Formula & System & Theory & Remark & Result \\
\hline
bare Cu$_{2}$O(111) surface & ordered monolayer of the carboxylic acid C3H6O2 (R-COOH → RCOO* + H*, R = ethyl, H* on a surface anion), grafting density 4.84 molecules/nm², 3 per simulation cell & r2SCAN+rVV10 on rev-vdW-DF2 geometries & this kind of calculation missed its lab check; such changes were mostly too negative; a non-stoichiometric surface may be more stable; not every molecule is bonded to the surface; protons moved, so the layer isn't quite the equation's product; includes a rearrangement of the surface & work function change upon coating (vacuum level shift, no band bending) -1.20 eV \\
bare Cu(111) surface & ordered monolayer of the thiol C12H23F3S (R-SH → RS* + ½ H2, R = 12,12,12-trifluorododecyl), grafting density 3.64 molecules/nm², 1 per simulation cell & r2SCAN+rVV10 on rev-vdW-DF2 geometries & this kind of calculation missed its lab check; without the metal adatoms that real thiolates bind; such changes were mostly too negative & ΔΦ 0.27 eV \\
bare TiN(100) surface & ordered monolayer of the alkyne C14H26 (R-C≡CH → RCC* + ½ H2, R = dodecyl), grafting density 3.2 molecules/nm², 2 per simulation cell & rev-vdW-DF2 & this kind of calculation missed its lab check; such changes were mostly too negative & ΔΦ 0.72 eV \\
bare Ag(111) surface & ordered monolayer of the phosphonic acid C8H19O3P (R-PO(OH)2 → RPO3H* + ½ H2, R = octyl), grafting density 3.97 molecules/nm², 2 per simulation cell & BEEF-vdW on rev-vdW-DF2 geometries & this kind of calculation missed its lab check; such changes were mostly too negative & ΔΦ -0.36 eV \\
clean alpha-Al$_{2}$O$_{3}$ (0001) & ordered monolayer of the carboxylic acid C11H5F17O2 (R-COOH → RCOO* + H*, R = 1H,1H,2H,2H-perfluorodecyl, H* on a surface anion), grafting density 2.04 molecules/nm², 2 per simulation cell & r2SCAN+rVV10 on rev-vdW-DF2 geometries & this kind of calculation missed its lab check; such changes were mostly too negative; a surface atom has sunk, which raises the work function, and another form may be as low & work function change upon coating (vacuum level shift, no band bending) 0.33 eV \\
bare (001) surface of the monoclinic polymorph of HfO$_{2}$ & ordered monolayer of the sulfonic acid C8H18O3S (R-SO3H → RSO3* + H*, R = octyl, H* on a surface anion), grafting density 2.53 molecules/nm², 2 per simulation cell & r2SCAN+rVV10 on rev-vdW-DF2 geometries & this kind of calculation missed its lab check; such changes were mostly too negative; includes a rearrangement of the surface & work function change upon coating (vacuum level shift, no band bending) -1.29 eV \\
bare Pt(111) surface & ordered monolayer of the thiol C12H26S (R-SH → RS* + ½ H2, R = dodecyl), grafting density 3.75 molecules/nm², 1 per simulation cell & BEEF-vdW on rev-vdW-DF2 geometries & this kind of calculation missed its lab check; such changes were mostly too negative & ΔΦ -1.95 eV \\
bare Mo(110) & ordered monolayer of the phosphonic acid C11H25O3P (R-PO(OH)2 → RPO3H* + ½ H2, R = undecyl), 4.09 molecules per nm², 2 per cell & rev-vdW-DF2 & this kind of calculation missed its lab check; such changes were mostly too negative & ΔΦ -2.36 eV \\